DFT results

We ran r2SCAN+U+rVV10 on monoclinic RbCdMnCl5 (C2/c, No. 15) and found that its CBM effective mass is 0.59 m0.

When monoclinic Cs2Cr2O7 (C2/c, No. 15) is calculated with r²SCAN, the CBM effective mass is 18.00 m0.

We ran r2SCAN+rVV10 on PaCl3 (Cmcm) and found that its CBM effective mass is 1.90 m0.

When triclinic CaVP2O7 (P-1, No. 2) is calculated with r2SCAN+U, the CBM effective mass is 0.56 m0.

When rhombohedral LiDyS2 (R-3m, No. 166) is calculated with r²SCAN, the CBM effective mass is 0.47 m0.

We ran r2SCAN+rVV10 on triclinic CuAlIBr3 (P1, No. 1) and found that its CBM effective mass is 0.36 m0.

When monoclinic PbPaVO5 (C2/c, No. 15) is calculated with r²SCAN, the CBM effective mass is 2.00 m0.

We ran r2SCAN+U on Sr2LaWO6 (C2/m) and found that its CBM effective mass is 1.20 m0.

When hexagonal RbGe3NbO9 (P-6c2, No. 188) is calculated with r²SCAN, the CBM effective mass is 1.50 m0.

When CsNaHgSe (P4/nmm) is calculated with r2SCAN+rVV10, the CBM effective mass is 0.31 m0.

When monoclinic BaCa5As4 (C2/m, No. 12) is calculated with r2SCAN+rVV10, the CBM effective mass is 0.83 m0.

We ran r2SCAN+U+rVV10 on monoclinic NaPbMnCl6 (C2, No. 5) and found that its CBM effective mass is 2.50 m0.

We ran r2SCAN+rVV10 on SrCa2P2 (P-3m1) and found that its CBM effective mass is 0.81 m0.

We ran r2SCAN+rVV10 on monoclinic TaVSe3 (C2/m, No. 12) and found that its CBM effective mass is 1.20 m0.

We ran r2SCAN+rVV10 on orthorhombic CsGd2Ag3Se5 (Cmcm, No. 63) and found that its CBM effective mass is 0.30 m0.

We ran r2SCAN+rVV10 on Pb(SCN)2 (C2/c) and found that its CBM effective mass is 0.96 m0.

When monoclinic silver(I) tellurite (Ag2TeO3) (C2/m, No. 12) is calculated with r2SCAN+rVV10, the CBM effective mass is 1.00 m0.

When triclinic C18H32MnN2O8P2 (P-1, No. 2) is calculated with r2SCAN+rVV10, the CBM effective mass is 7.80 m0.

When orthorhombic monostrontium ruthenate (SrRuO3) (Cmcm, No. 63) is calculated with r²SCAN, the CBM effective mass is 1.30 m0.

When monoclinic ScSeO4 (Pc, No. 7) is calculated with r²SCAN, the CBM effective mass is 2.60 m0.

When monoclinic AgPuF5 (C2/c, No. 15) is calculated with r²SCAN, the CBM effective mass is 23.00 m0.

When orthorhombic SiOF2 (Pbcm, No. 57) is calculated with r2SCAN+rVV10, the CBM effective mass is 0.57 m0.

We ran r2SCAN+rVV10 on Na2USnTe4 (P2/m) and found that its CBM effective mass is 4.20 m0.

When orthorhombic Ce2AcCuN4 (Cmcm, No. 63) is calculated with r²SCAN, the CBM effective mass is 9.60 m0.